* YSc3AlN5 (R3m, no. 160), neutral nitrogen self-interstitial, periodic cell with 30 atoms: AM05 calculated gap between filled and empty levels 0.000 eV
* PtNiSi2 (P4mm), (110) surface, 4.6 Å film: PBE density of states within about 0.2 eV of the Fermi level 0.239 states/eV per atom
* AgAlSeS (I212121, no. 24): LDA calculated band gap 1.45 eV
* marcasite-type RuP2, neutral ruthenium vacancy, supercell size: 24 atoms, chemical potential limit: Ru-rich: MACE-MPA-0 (machine-learned potential) formation energy 3.81 eV
* In3AlGa2N6 (P31m, no. 157), neutral nitrogen vacancy (next to 1 Ga and 3 In), 36-atom host supercell, chemical potentials taken from the elemental phases: PBE+D3(BJ) (remark: doubtful: it includes the strain energy of another functional's geometry) formation energy 1.22 eV
* beta-Y2Si2O7(110) surface, d_slab = 5.4 Å: PBE mean distance to the nearest neighbour 1.745 Å, distance between the film's outermost nuclei 4.148 Å, shortest distance between two atoms 1.630 Å
* ordered Cd0.2Zn0.8Se(11-20) surface (R3m, no. 160), d_slab = 8.1 Å: SCAN (remark: doubtful: it includes the strain energy of another functional's geometry) surface energy 0.38 J/m2
* rock-salt NbC (Fm-3m, no. 225), tin incorporated on the niobium sublattice, 25% Sn doping: PBE lattice constant a 4.562 Å, mean distance from the doped site to its 6 nearest neighbours 2.281 Å, change in volume per atom 5.398 %
* corundum-type In2O3 (R-3c), Ga substituting for In, 12.5% Ga: PBE lattice constant a 5.517 Å, lattice constant c 14.63 Å, mean distance from the doped site to its 6 nearest neighbours 2.077 Å, change in volume per atom -3.187 %
* NbW2MoS8 (Pmm2, no. 25), neutral niobium-on-sulfur antisite (next to 2 Mo and 1 W), periodic cell with 24 atoms: LDA (remark: doubtful) density of states within about 0.4 eV of the Fermi level 0.282 states/eV per atom
* LiFe6Ge4(0001) surface (R-3m, no. 166), d_slab = 19.1 Å: PBEsol work function 4.90 eV
* rock-salt TiN(001) surface, d_slab = 8.5 Å: r²SCAN work function 2.64 eV [experiment: TiN (Fm-3m): work function 3.9 eV (device electrode)]
* ordered In0.5Ga0.5P0.75As0.25 (Cmm2, no. 35): HSEsol calculated widest gap near the Fermi level 1.316 eV, calculated gap between filled and empty levels 1.316 eV
* Ti4VCN4 (Immm), (001) surface, 14.9 Å film: PBE density of states within about 0.2 eV of the Fermi level 0.404 states/eV per atom
* IrTe2(001) surface (C2/m, no. 12), d_slab = 8.8 Å: PBE (remark: doubtful: it includes the strain energy of another functional's geometry) surface energy 0.72 J/m2
* GeC (P63/mmc, no. 194), two-dimensional (2D) nanosheet, layer count 2: LDA calculated band gap 1.03 eV
* Li4MnVCo2P4 (I-42m, no. 121): revPBE (remark: doubtful: it includes the strain energy of another functional's geometry) formation energy -0.65 eV/atom
* ordered Mg0.5Cd0.5SnO3 (R3, no. 146), indium incorporated on the cadmium sublattice, sublattice concentration 1/4: PBEsol lattice constant a 5.413 Å, lattice constant c 14.42 Å, mean distance from the doped site to its 6 nearest neighbours 2.237 Å, change in volume per atom 0.555 %
* SrCu2Ga (R-3m), (11-20) surface, 8.4 Å film: PBE+D4 (remark: doubtful: it includes the strain energy of another functional's geometry) surface energy 1.14 J/m2
* ordered Hf0.5Zr0.5Se2, neutral hafnium-on-zirconium antisite in a sheet, periodic cell with 36 atoms: PBEsol electron affinity 5.14 eV
* ordered In0.75Ga0.25As0.75P0.25 (Amm2, no. 38): PBEsol density 5.332 g/cm³, mean distance to the nearest neighbour 2.532 Å, lattice constant a 4.180 Å, lattice constant b 8.404 Å, lattice constant c 11.88 Å, mean distance from P to its 4 nearest neighbours 2.528 Å
* ordered Ta0.5Nb0.5N(100) surface (Imm2, no. 44), d_slab = 8.7 Å: MACE-MPA-0 (machine-learned potential) surface energy 2.57 J/m2
* Ge3C (P-6m2): PBE volume 18.1 Å³/atom
* Nb5CN4(110) surface (I4/m, no. 87), d_slab = 9.9 Å: r²SCAN work function 3.09 eV